DFT results

At the rev-vdW-DF2 level, the reaction AlCl2* → AlCl* + Cl* on Al/Rh-terminated RhAl(110) (remark: this method puts whole depositions too far uphill) shows a reaction energy (each species adsorbed separately) of -0.09 eV.
According to rev-vdW-DF2, the step in which adsorbed H2O and adsorbed Br react to give adsorbed HBr and adsorbed OH on Mo(321) (remark: not checked against measurements) has a reaction energy (each species adsorbed separately) of 1.01 eV.
According to r2SCAN+rVV10, the reaction Ge-S + HF → Ge-F + H-S of one molecule with one Ge-S bond in GeS2 in non-crystalline form (attack on Ge bonded to 4 S, cleaving one typical 2.26 Å bond to S that bridges 2 Ge at 82°) (remark: this method missed its lab check on reaction energies; a learned potential made the glass) has a reaction energy (from the free gas and the empty glass, negative if favourable) of -0.16 eV.
According to rev-vdW-DF2, the loss of one H atom from adsorbed CH3NH2 to the Co(0001) surface, leaving CH2NH2* and H* (remark: not checked against measurements) has a reaction energy (each species adsorbed separately) of 0.05 eV.
At the rev-vdW-DF2 level, isomerization of the cyclic adsorbate cyclo[CCCH2CHCCCHCH2]* to ring-opened CCHCH2CCCH2CHC* on Rh(211) (remark: not checked against measurements) shows a reaction energy (each species adsorbed separately) of -0.37 eV.
According to optB88-vdW//rev-vdW-DF2, SiClCH3* decomposition to CH3* and SiCl* over the Si-terminated (210) facet of TiSi (lattice parameters ordered b < c < a) (remark: not checked against measurements) has a reaction energy (each species adsorbed separately) of 0.72 eV.
At the r2SCAN+rVV10 level, the reaction HfCl4 → HfCl3* + Cl* at a full inhibitor layer of (dimethylamino)trimethylsilane (bound by SiMe3(NMe2) → SiC3H9* + C2H6N*; 1.3 per nm²) on clean TiSi2(001) with the C54 structure (1.57 nm² periodic slab model) (remark: not checked against measurements; the inhibitors move aside, over an unknown barrier; the slab has a lower form) shows a reaction energy (from the separated reactants to the adsorbed products) of -2.54 eV.
At the r2SCAN+rVV10//rev-vdW-DF2 level, the reaction SiBrI* → SiI* + Br* on Si-terminated Mo3Si(110) (remark: not checked against measurements) shows a reaction energy (each species adsorbed separately) of -0.05 eV.
According to r2SCAN+rVV10//rev-vdW-DF2, the reaction MoCpN* → MoN* + (Cp)* on Mo/N-terminated β-Mo2N(001) (remark: this method puts whole depositions too far uphill) has a reaction energy (each species adsorbed separately) of 0.74 eV.
According to RPBE//r2SCAN+rVV10, the reaction Ru(EtCp)2 → Ru(EtCp)* + EtCp* (Ru(EtCp)2 = bis(ethylcyclopentadienyl)ruthenium) on bare W(110) (1.13 nm² cell) (remark: not checked against measurements) has a reaction energy (from the separated reactants to the adsorbed products) of -1.15 eV.
At the r2SCAN+rVV10//rev-vdW-DF2 level, the elementary step Si2Cl6_ad → 2 SiCl3_ad on Si-terminated NiSi2(111) (remark: not checked against measurements) shows a reaction energy (each species adsorbed separately) of -1.57 eV.
According to r2SCAN+rVV10, the reaction O-H* + Hf(NMe2)4 → O-Hf(NMe2)3* + HNMe2 (Hf(NMe2)4 = tetrakis(dimethylamido)hafnium) at a full inhibitor layer of acetic acid (bound by AcOH + OH* → C2H3O2* + H2O; 4.1 per nm²), less one molecule per cell, on native oxide of molybdenum, modeled as amorphous MoO3 with 4.1 OH per nm² (1.46 nm² periodic slab model) (remark: not checked against measurements; a structure isn't fully relaxed; one patch of a glass that a learned potential made; the reference layer relaxed to a lower form) has a reaction energy (from the separated reactants to the adsorbed products) of -2.95 eV and a reaction energy (from the separated reactants to the separated products) of -1.98 eV.
According to optB88-vdW//rev-vdW-DF2, the reaction RuO(MeCp)* → Ru(MeCp)* + O* on Ru(0001) (remark: this method puts whole depositions too far uphill) has a reaction energy (each species adsorbed separately) of -0.65 eV.
At the optB88-vdW//r2SCAN+rVV10 level, the reaction HfCl4 → HfCl3* + Cl* at a full inhibitor layer of (dimethylamino)trimethylsilane (bound by SiMe3(NMe2) + H* → SiC3H9* + C2H7N; 2.8 per nm²), less one molecule per cell, on Cu2O(100) with 5.6 bridging OH per 100 Å² (model for the native oxide on copper) (1.43 nm² periodic slab model) (remark: not checked against measurements) shows a reaction energy (from the separated reactants to the adsorbed products) of -1.71 eV.
At the rev-vdW-DF2 level, Br* + Si2H6* → HBr* + SiH3SiH2* on Si-terminated tetragonal WSi2(112) (remark: not checked against measurements) shows a reaction energy (each species adsorbed separately) of 0.62 eV.
At the rev-vdW-DF2 level, the reaction Ti(C6H6)* → Ti(cyclo[CCHCHCHCHCH])* + H* on N/Ti-terminated TiN(100) (remark: this method puts whole depositions too far uphill) shows a reaction energy (each species adsorbed separately) of 1.08 eV.
At the r2SCAN on r2SCAN+rVV10 geometries level, the reaction Hf-O + HBr → Hf-Br + H-O of one molecule with one Hf-O bond in HfO2 in non-crystalline form (single 2.21 Å bond picked for low TS energy, attacked Hf 7-fold coordinated by O, leaving O 3-fold coordinated by Hf with its other bonds at 93° and 122° to this one) (remark: the same calculation in r2SCAN+rVV10 missed its lab check on reaction energies; a learned potential made the glass; other bonds change too; the search is unsure in glasses with a metal; the molecule splits at another bond first; the attacked bond doesn't fully break) shows a reaction energy (from the free gas and the empty glass, negative if favourable) of 1.74 eV.
At the RPBE//rev-vdW-DF2 level, CHNH_ads → HCN_ads + H_ads on aluminum-terminated Al3Ta(110) (remark: not checked against measurements) shows a reaction energy (each species adsorbed separately) of 0.82 eV.
At the rev-vdW-DF2//r2SCAN+rVV10 level, the etch step (*Ge)2(*SiBr)GeBr → (*Ge)2GeBr2 + *Si (Br moving from its neighbour; once the site has reacted with 1 Br2) on bare Si0.5Ge0.5(100), with buckled dimers (p(2×2)) (1.22 nm² cell) (remark: not checked against measurements; one random arrangement of the alloy; other bonds change too) shows a reaction energy (to the product, at the best site found) of 2.17 eV.
At the rev-vdW-DF2 level, dissociation of adsorbed RhF5 into adsorbed RhF4 and an adsorbed F atom on Si-terminated MnP-type RhSi(011) (axes b < a < c) (remark: this method puts whole depositions too far uphill) shows a reaction energy (each species adsorbed separately) of -2.28 eV.
According to rev-vdW-DF2, the reaction Co(Me-amd)* → Co(CH3NC(CH2)NCH3)* + H* on Si-terminated CoSi2(111) (Me-amd: N,N'-dimethylacetamidinate) (remark: this method puts whole depositions too far uphill) has a reaction energy (each species adsorbed separately) of 0.83 eV.
At the ωB97M-V//r2SCAN+rVV10 level, the reaction O-H* + SiMe3(OMe) → O-SiMe3* + MeOH (SiMe3(OMe) = methoxytrimethylsilane) on a-Al2O3 (7.2 OH/nm²) (1.11 nm² periodic slab model) (remark: not checked against measurements; one patch of a glass that a learned potential made; the slab has a lower form) shows a reaction energy (from the separated reactants to the adsorbed products) of -0.79 eV, a reaction energy (from the separated reactants to the separated products) of 0.06 eV, a reaction energy (from the separated reactants to the separated products, with the surface annealed) of -0.07 eV and a desorption energy of the gaseous product of 0.85 eV.
According to HSE06-D3(BJ)//r2SCAN+rVV10, the reaction Mo(CO)6 → MoC6O6(NH2)* (in which the surface's Si-N bond parts, with what it took from the surface in brackets) at a full inhibitor layer of trichloro(propyl)silane (bound by Si(nPr)Cl3 + H* → SiC3H7Cl2* + HCl; 2.6 per nm²), less one molecule per cell, on amorphous Si3N4 with 4.3 NH2 and 4.3 NH per nm² (1.16 nm² cell) (remark: not checked against measurements; its edge-sharing tetrahedra may be unusually reactive; one patch of a glass that a learned potential made; the slab has a lower form) has a reaction energy (from the separated reactants to the adsorbed products) of 0.24 eV.
According to r2SCAN+rVV10, the reaction PH3 → PH2* + H* on Ge(100)-(2×1):H with one H per dimer atom (1.28 nm² periodic slab model) (remark: not checked against measurements) has a reaction energy (from the separated reactants to the adsorbed products) of -0.18 eV.